DFT results

monoclinic Ni7SnTa16O48 (space group C2/m, No. 12) by r2SCAN+U → density 8.49 g/cm³
Cu2GeTeS2 (space group Cc) by r2SCAN → density 5.20 g/cm³, energy above competing phases 64 meV/atom, cohesive energy 3.56 eV/atom
tetragonal Ni5SiP (space group P4/mmm, No. 123) by r2SCAN → density 7.66 g/cm³, energy above competing phases -19 meV/atom, cohesive energy 4.97 eV/atom, states at Fermi level 0.60 per eV per atom
monoclinic Bi5Ir2O12 (space group C2/m, No. 12) by r2SCAN → density 9.79 g/cm³, energy above competing phases 47 meV/atom, cohesive energy 4.27 eV/atom, states at Fermi level 0.24 per eV per atom
orthorhombic NaAgTe (space group Cmcm, No. 63), NM calculation by r2SCAN+rVV10 → density 5.37 g/cm³, cohesive energy 2.80 eV/atom
tetragonal PTO by r2SCAN → density 7.60 g/cm³, energy above competing phases -28 meV/atom, cohesive energy 5.73 eV/atom; vs lab value: density = 7.95 g/cm³ (tetragonal, single crystal, 293 K)
monoclinic Ni3PtSb8 (space group P2/m, No. 10) by r2SCAN → density 8.52 g/cm³, energy above competing phases 7 meV/atom, cohesive energy 3.60 eV/atom, states at Fermi level 0.40 per eV per atom
MgSnSb2 (space group I-42d) by r2SCAN+rVV10 → density 4.68 g/cm³, energy above competing phases 22 meV/atom, cohesive energy 2.91 eV/atom
orthorhombic barium zincate (space group Cmcm, No. 63) by r2SCAN → density 6.28 g/cm³, energy above competing phases 6 meV/atom, cohesive energy 4.53 eV/atom
TiNiSi-type LaPtSn (space group Pnma) by r2SCAN → density 10.37 g/cm³, energy above competing phases 14 meV/atom, cohesive energy 5.44 eV/atom, states at Fermi level 0.67 per eV per atom
half-Heusler TiPdSn by r2SCAN → density 7.72 g/cm³, energy above competing phases -104 meV/atom, cohesive energy 4.65 eV/atom
NbNi2B2 (space group I4/mmm) by r2SCAN → density 7.98 g/cm³, energy above competing phases 13 meV/atom, cohesive energy 6.18 eV/atom, states at Fermi level 0.42 per eV per atom
monoclinic Nb3Te4S2 (space group C2/m, No. 12) by r2SCAN+D4 → density 6.27 g/cm³, energy above competing phases 57 meV/atom, states at Fermi level 0.32 per eV per atom
beta-NaFeO2-type lithium thioindate by r2SCAN → density 3.37 g/cm³, cohesive energy 3.61 eV/atom; vs lab value: density = 3.54 g/cm³ (orthorhombic)
monoclinic Dy3Sc2S7 (space group C2/m, No. 12) by r2SCAN → density 5.25 g/cm³, energy above competing phases 7 meV/atom, states at Fermi level 0.11 per eV per atom
Cu2BeSnS4 (space group I-4) by r2SCAN → density 4.33 g/cm³, energy above competing phases 16 meV/atom, cohesive energy 3.94 eV/atom
gamma′-gallium selenide by r2SCAN+rVV10 → density 5.02 g/cm³, energy above competing phases -86 meV/atom, cohesive energy 3.54 eV/atom; vs lab value: GaSe (hexagonal (lamellar)): density = 5.01 g/cm³
Zr6Ru7Al16 (space group Fm-3m) by r2SCAN → density 6.03 g/cm³, energy above competing phases 23 meV/atom, cohesive energy 5.38 eV/atom, states at Fermi level 0.53 per eV per atom
rhombohedral Th3AsN3 (space group R-3, No. 148) by r2SCAN → density 8.86 g/cm³, energy above competing phases 3 meV/atom, cohesive energy 6.83 eV/atom
triclinic IrOsSb4C6O6F26 (space group P1, No. 1) by r2SCAN+rVV10 → density 3.85 g/cm³, energy above competing phases 112 meV/atom, cohesive energy 4.48 eV/atom
Mg8In7RuF40 (space group C2) by r2SCAN → density 4.23 g/cm³, energy above competing phases 37 meV/atom, cohesive energy 4.43 eV/atom
rhombohedral LiYS2 (space group R-3m, No. 166) by r2SCAN+rVV10 → density 3.30 g/cm³, energy above competing phases -51 meV/atom, cohesive energy 5.17 eV/atom
tetragonal BaAl2Si2 (space group I4/mmm, No. 139) by r2SCAN → density 3.57 g/cm³, energy above competing phases 12 meV/atom, cohesive energy 4.07 eV/atom, states at Fermi level 0.19 per eV per atom
tetragonal MgCd4S5 (space group I-4, No. 82) by r2SCAN+rVV10 → density 4.31 g/cm³, energy above competing phases 13 meV/atom, cohesive energy 3.20 eV/atom